Zn2SSe (P3m1), -1.2% biaxial strain in the (0001) plane / DFT-PBEsol / lattice strain perpendicular to the (0001) planes: 0.772 %
ordered Sc0.8In0.2N (R-3m, No. 166), biaxially strained by -0.8% in the (0001) plane / DFT-PBE / lattice strain perpendicular to the (0001) planes: 0.369 %
TaMoS4 (P-6m2, No. 187), biaxially strained by +2% in the (0001) plane / PBE+D3(BJ) / lattice strain perpendicular to the (0001) planes: -0.501 %
ordered Mg0.25Zn0.75O (P3m1, No. 156), biaxially strained by -3.6% in the (0001) plane / DFT-PBEsol / lattice strain perpendicular to the (0001) planes: 3.538 %
MoCrC2 (P63/mmc, No. 194), biaxially strained by -0.5% in the (0001) plane / DFT-PBEsol / lattice strain perpendicular to the (0001) planes: 0.257 %
ZrSiC2 (P63mc, No. 186), biaxially strained by -1% in the (0001) plane / DFT-PBEsol / lattice strain perpendicular to the (0001) planes: 0.529 %
InGaAl3As5 (R3m), +0.75% biaxial strain in the (0001) plane / DFT-PBE / lattice strain perpendicular to the (0001) planes: -0.363 %
Ga2NAs (P3m1, No. 156), biaxially strained by -2.4% in the (0001) plane / DFT (r2SCAN) / lattice strain perpendicular to the (0001) planes: 1.220 %
CoAg (P3m1, No. 156), biaxially strained by -1.5% in the (0001) plane / DFT-PBEsol / lattice strain perpendicular to the (0001) planes: 1.188 %
ordered In1.5Ga0.5O3 (R3, No. 146), biaxially strained by +0.75% in the (0001) plane / DFT-PBEsol / lattice strain perpendicular to the (0001) planes: -0.734 %
BeZnS2 (R3m, No. 160), biaxially strained by +1% in the (0001) plane / DFT-PBEsol / lattice strain perpendicular to the (0001) planes: -0.527 %
Y2Sc3Al2N7 (R3m), +0.5% biaxial strain in the (0001) plane / DFT-PBEsol / lattice strain perpendicular to the (0001) planes: -0.217 %
Cd2FeClBr5 (P3m1), -0.75% biaxial strain in the (0001) plane / rVV10 / lattice strain perpendicular to the (0001) planes: 0.683 %
W2Mo (P-3m1, No. 164), biaxially strained by +1.5% in the (0001) plane / DFT-PBEsol / lattice strain perpendicular to the (0001) planes: -1.183 %
ordered Al0.8Ga0.2N (R3m, No. 160), biaxially strained by -1.6% in the (0001) plane / DFT-PBEsol / lattice strain perpendicular to the (0001) planes: 0.630 %
CdPSe3 (R-3, No. 148), biaxially strained by +1% in the (0001) plane / r2SCAN+D3(BJ) / lattice strain perpendicular to the (0001) planes: -0.612 %
Ge5C7 (P3m1, No. 156), biaxially strained by -3% in the (0001) plane / rVV10 / lattice strain perpendicular to the (0001) planes: 0.298 %
ilmenite TiFeO3 (R-3, No. 148), biaxially strained by +3% in the (0001) plane / DFT-PBE / lattice strain perpendicular to the (0001) planes: -3.034 %
delafossite CuRhO2 (R-3m), +1.2% biaxial strain in the (0001) plane / DFT-PBE / lattice strain perpendicular to the (0001) planes: -0.902 %
Hf5CuSn3 (P63/mcm, No. 193), biaxially strained by +2% in the (0001) plane / DFT-PBEsol / lattice strain perpendicular to the (0001) planes: -1.015 %
Hf5NbN6 (P-3m1, No. 164), biaxially strained by -1% in the (0001) plane / DFT (r2SCAN) / lattice strain perpendicular to the (0001) planes: 0.879 %
NiAs-type NiTe (P63/mmc), +0.5% biaxial strain in the (0001) plane / DFT-PBEsol / lattice strain perpendicular to the (0001) planes: -0.452 %
Ti3B2Si (P63/mmc, No. 194), biaxially strained by -0.8% in the (0001) plane / DFT-PBE / lattice strain perpendicular to the (0001) planes: 0.715 %
YLuRu6C4 (P6/mmm, No. 191), biaxially strained by +0.75% in the (0001) plane / DFT (r2SCAN) / lattice strain perpendicular to the (0001) planes: -0.446 %